DFT results

With PBE0@PBE, we obtain for anti-K2NiF4-type Ca4Sb2O (-3% biaxial strain in the (001) plane) a calculated direct band gap of 2.571 eV.